CdZn₃STe₃ (R3m) | Stillinger-Weber (force field) | softest optical mode frequency at q = 0 (negative if unstable) 84.50 cm^-1